Zn3LaSi in I4mm, tetragonal
functional: MACE-MPA-0 (machine-learned potential)
G_VRH: 45.65 GPa
VRH-averaged elastic modulus E: 113.9 GPa
C11: 131.4 GPa
C12: 32.12 GPa
C13: 58.72 GPa
C33: 115.2 GPa

LaScZnIn in P42/mmc
functional: PET-OMat-S (machine-learned potential)
G_VRH: 17.34 GPa
VRH-averaged elastic modulus E: 46.75 GPa
C11: 96.35 GPa
C12: 13.91 GPa
C13: 47.23 GPa
C33: 54.34 GPa

Ir6RuMnNb4 in C2/m, monoclinic
functional: PET-OMat-S (machine-learned potential)
G_VRH: 123.3 GPa
VRH-averaged elastic modulus E: 316.9 GPa
maximum zone-centre vibrational frequency of the computational cell: 232.8 cm^-1
enthalpy of mixing ΔH_mix from the Cmmm end members Nb2RuIr3 and Nb2MnIr3: 0.125 meV per atom
VRH Poisson's ratio: 0.285
polycrystalline longitudinal elastic wave velocity v_l: 5.189 km s⁻¹

Pd2YSb in P6_3/mmc, hexagonal
functional: SevenNet-0 (machine-learned potential)
G_VRH: 27.43 GPa
VRH-averaged elastic modulus E: 76.15 GPa
C11: 168.1 GPa
C12: 126.2 GPa
C13: 77.91 GPa
C33: 140.8 GPa

In2Ga2BNP4 in Cm
functional: PET-MAD-S 1.6 (machine-learned potential)
G_VRH: 49.89 GPa
VRH-averaged elastic modulus E: 126.4 GPa
maximum zone-centre vibrational frequency of the computational cell: 835.9 cm^-1
enthalpy of mixing ΔH_mix from the Cm end members Ga4BNP4 and In4BNP4: 38.77 meV per atom
VRH Poisson's ratio: 0.267
polycrystalline longitudinal elastic wave velocity v_l: 5.766 km s⁻¹

ordered TaNbSe1.5S1.5 in Pm, monoclinic
functional: PET-OMat-S (machine-learned potential)
G_VRH: 39.36 GPa
VRH-averaged elastic modulus E: 100.4 GPa
maximum zone-centre vibrational frequency of the computational cell: 381.8 cm^-1
enthalpy of mixing ΔH_mix from the Pm end members Nb4Se3S3 and Ta4Se3S3: -4.601 meV per atom
VRH Poisson's ratio: 0.276
polycrystalline longitudinal elastic wave velocity v_l: 4.123 km s⁻¹

Cd2Ac2AsPO2 in Imma, orthorhombic
functional: SevenNet-0 (machine-learned potential)
G_VRH: 29.87 GPa
VRH-averaged elastic modulus E: 79.11 GPa
maximum zone-centre vibrational frequency of the computational cell: 487.0 cm^-1
enthalpy of mixing ΔH_mix from the P4/nmm end members AcCdPO and AcCdAsO: 2.815 meV per atom
VRH Poisson's ratio: 0.324
polycrystalline longitudinal elastic wave velocity v_l: 3.854 km s⁻¹

ordered BaSb0.5As1.5P in P1, triclinic
functional: PET-OMAD-S (machine-learned potential)
G_VRH: 21.32 GPa
VRH-averaged elastic modulus E: 53.96 GPa
maximum zone-centre vibrational frequency of the computational cell: 413.7 cm^-1
enthalpy of mixing ΔH_mix from the C2/m end members BaAs2P and BaSb2P: 10.25 meV per atom
VRH Poisson's ratio: 0.265
polycrystalline longitudinal elastic wave velocity v_l: 3.588 km s⁻¹